Computed values

compound & space group & system & functional & remark & result \\
\hline
Y3Pd2Mg & P4/mmm & - & DFT-PBEsol & - & density of states N(E) averaged over approximately E$_F$ ± 0.4 eV 0.779 states/eV per atom; Voigt–Reuss–Hill shear modulus 25.00 GPa; E$_{VRH}$ 66.38 GPa; elastic stiffness c11 111.1 GPa; elastic stiffness c12 60.66 GPa; elastic stiffness c13 54.09 GPa \\
S3 Se1 Sn1 Ta1 & P3m1 & Pb substitutional on Sn (Pb$_{Sn}$), substitution level 1/4 & r2SCAN+rVV10 & - & density of states N(E) averaged over approximately E$_F$ ± 0.4 eV 0.308 states/eV per atom \\
Ti4AuGaC2 & P-6m2 & Sn substituting for Ga, 1 in 4 & r2SCAN+rVV10 & - & density of states N(E) averaged over approximately E$_F$ ± 0.4 eV 0.529 states/eV per atom \\
Ga1 Pt1 Zr1 & P6$_3$/mmc & neutral antisite Zr on the Pt sublattice (Zr$_{Pt}$), 36-atom host supercell & v2-sregTM & - & density of states N(E) averaged over approximately E$_F$ ± 0.4 eV 0.588 states/eV per atom \\
C4 Ta3 Zr1 & R$\bar{3}$m & neutral vacancy on the Ta sublattice (V$_{Ta}$) (site 1 of 2), 32-atom host supercell & DFT-PBEsol & - & density of states N(E) averaged over approximately E$_F$ ± 0.4 eV 0.269 states/eV per atom \\
Ca2 Ge1 Ir2 Si1 & P4mm & neutral vacancy on the Si sublattice (V$_{Si}$), 24-atom host supercell & DFT-HSE06 & - & density of states N(E) averaged over approximately E$_F$ ± 0.4 eV 0.381 states/eV per atom \\
In1 O2 Ti4 Zn1 & P$\bar{6}$m2 & - & v2-sregTM & - & density of states N(E) averaged over approximately E$_F$ ± 0.4 eV 0.678 states/eV per atom \\
Nb1 Ti1 Zn2 & P4/mmm & neutral interstitial C atom (C$_{i}$), 32-atom host supercell & r2SCAN+SOC & - & density of states N(E) averaged over approximately E$_F$ ± 0.4 eV 0.599 states/eV per atom \\
Cu2 Ru1 Ti3 & P4/mmm & neutral vacancy on the Ru sublattice (V$_{Ru}$), 24-atom host supercell & DFT-HSE06 & - & density of states N(E) averaged over approximately E$_F$ ± 0.4 eV 0.556 states/eV per atom; spin polarization P close to the Fermi level -4.94 %; maximum spin magnetic moment on a single atom 1.005 Bohr magnetons \\
Al1 Cr1 Mn8 Ta2 & P3m1 & - & DFT-r2SCAN & doubtful & density of states N(E) averaged over approximately E$_F$ ± 0.4 eV 0.954 states/eV per atom; spin polarization P close to the Fermi level -2.83 %; maximum spin magnetic moment on a single atom 2.843 Bohr magnetons \\
HfTiAl4 & F-43m & Pb substituting for Al, 1 in 32 & DFT (LDA) & - & density of states N(E) averaged over approximately E$_F$ ± 0.4 eV 0.484 states/eV per atom \\
Cu3 Pd8 & C2/m & Zn substitutional on Cu (Zn$_{Cu}$) (next to 1 Cu and 11 Pd), substitution level 1/9 & DFT-PBEsol & - & density of states N(E) averaged over approximately E$_F$ ± 0.4 eV 1.203 states/eV per atom \\
Cr2 Ti1 & Fd$\bar{3}$m & In substitutional on Cr (In$_{Cr}$), substitution level 1/16 & SOGGA11 & - & density of states N(E) averaged over approximately E$_F$ ± 0.4 eV 0.879 states/eV per atom \\
Ca2 Ru1 Zn3 & R$\bar{3}$m & - & DFT-r2SCAN & - & density of states N(E) averaged over approximately E$_F$ ± 0.4 eV 0.475 states/eV per atom \\
Ti6N2O & P-31m & neutral Ti interstitial, 27-atom cell & DFT-r2SCAN & - & density of states N(E) averaged over approximately E$_F$ ± 0.4 eV 0.591 states/eV per atom \\
Ge1 Si2 Sn2 & C2/m & - & DFT-r2SCAN & doubtful & density of states N(E) averaged over approximately E$_F$ ± 0.4 eV 0.113 states/eV per atom \\